DFT results

compound  case  method  remark  reaction energy from the separated reactants to the adsorbed products [eV]  energy of the separated products relative to the separated reactants [eV]  gaseous product desorption energy [eV]
α-cristobalite SiO<sub>2</sub>(101) surface with 4.9 NH<sub>2</sub> groups per nm²  reaction Mo(CO)6 → Mo(CO)5* + CO, 1.63 nm² cell  HSE06-D3(BJ)//r2SCAN+rVV10  not checked against measurements; the slab has a lower form; the surface is metastable, as it has a lower form  -0.15  -0.07  0.08
Si(100)-(2×1), with one H on each dimer atom, carrying the product of Si-H* + Ru(EtCp)(dmpd) → Si-Ru(EtCp)* + Hdmpd  reaction Ru(EtCp)* + H2 → RuH* + EtCpH, 1.18 nm² cell  optB88-vdW//r2SCAN+rVV10  not checked against measurements; other bonds change too; the reference surface relaxed to a lower form  -0.95  1.41  2.37